Li2SnV2O6 in Pnma; r²SCAN+U; modulus of elasticity in shear 77 GPa; Young's modulus 191 GPa
Th₂IrTe in No. 194; r²SCAN+rVV10; modulus of elasticity in shear 24.8 GPa; Young's modulus 68.2 GPa
Er₂Mn₃Co₄B₆ in No. 166; DFT-r2SCAN; modulus of elasticity in shear 120 GPa; Young's modulus 287 GPa
ScAsO₄ in No. 88; DFT-r2SCAN; modulus of elasticity in shear 82 GPa; Young's modulus 214 GPa
Li2Y2Sn2Mo9O24 in R3m; r²SCAN+rVV10; modulus of elasticity in shear 48 GPa; Young's modulus 121 GPa
Ti₁₅CrAl₁₆ in No. 123; DFT-r2SCAN; modulus of elasticity in shear 75 GPa; Young's modulus 183 GPa
Co₂Pd₃Ge₃ in No. 193; DFT-r2SCAN; modulus of elasticity in shear 43 GPa; Young's modulus 119 GPa
Cu₂MgO₄ in No. 141; DFT-r2SCAN; modulus of elasticity in shear 29 GPa; Young's modulus 79 GPa
Mn₂AlC in No. 194; DFT-r2SCAN; modulus of elasticity in shear 110 GPa; Young's modulus 271 GPa
MoMnGe in No. 62; DFT-PBEsol; modulus of elasticity in shear 75 GPa; Young's modulus 201 GPa
RbCr₂OsO₆ in No. 182; r²SCAN+U; modulus of elasticity in shear 26 GPa; Young's modulus 68 GPa
Mg₈VO₉ in No. 164; DFT-r2SCAN; modulus of elasticity in shear 132 GPa; Young's modulus 314 GPa
CaFe₂O₄ in No. 1; DFT-r2SCAN; modulus of elasticity in shear 38 GPa; Young's modulus 100 GPa
Cu₃PdO₄ in No. 47; r²SCAN+U; modulus of elasticity in shear 26 GPa; Young's modulus 75 GPa
Sc₄MnRh₆Si₆ in No. 229; DFT-r2SCAN; modulus of elasticity in shear 89 GPa; Young's modulus 218 GPa
AlB2-type YB₂; DFT-r2SCAN; modulus of elasticity in shear 158 GPa; Young's modulus 360 GPa
Ba₂Ru₃O₉ in No. 197; DFT-r2SCAN; modulus of elasticity in shear 53 GPa; Young's modulus 135 GPa
Cu3Pd(P2O7)2 in P1; r²SCAN+rVV10; modulus of elasticity in shear 43 GPa; Young's modulus 110 GPa
PrCd3 in Fm-3m; DFT-r2SCAN; modulus of elasticity in shear 25 GPa; Young's modulus 66 GPa
Os₅Ir₂B₇ in No. 187; DFT-r2SCAN; modulus of elasticity in shear 180.9 GPa; Young's modulus 465 GPa
Ru₃Rh in No. 221; DFT-r2SCAN; modulus of elasticity in shear 208 GPa; Young's modulus 515 GPa
Pd3Se4 in Fd-3m; DFT-r2SCAN; modulus of elasticity in shear 16 GPa; Young's modulus 46 GPa
Ti₅Mn₃C in No. 123; DFT-PBEsol; modulus of elasticity in shear 75 GPa; Young's modulus 200 GPa
Mo2O5 in P-1; r²SCAN+U; modulus of elasticity in shear 30 GPa; Young's modulus 72 GPa
MnFe₃In₄O₁₂ in No. 59; r²SCAN+U+rVV10; modulus of elasticity in shear 74 GPa; Young's modulus 198 GPa
WFe₂Zn in No. 225; DFT-r2SCAN; modulus of elasticity in shear 101 GPa; Young's modulus 255 GPa
LiAgSn₂F₁₀·2H₂O in No. 1; DFT-r2SCAN; modulus of elasticity in shear 9 GPa; Young's modulus 25 GPa
MnCo₂Ga₄ in No. 123; DFT-r2SCAN; modulus of elasticity in shear 66 GPa; Young's modulus 165 GPa
W₂FeAl₂Si₄ in No. 139; DFT-r2SCAN; modulus of elasticity in shear 144 GPa; Young's modulus 345 GPa
V₂SiO₅ in No. 70; r²SCAN+U; modulus of elasticity in shear 73 GPa; Young's modulus 195 GPa
ZrOS in No. 189; DFT-r2SCAN; modulus of elasticity in shear 45 GPa; Young's modulus 124 GPa
ScWO₃ in No. 148; r²SCAN+U; modulus of elasticity in shear 57 GPa; Young's modulus 156 GPa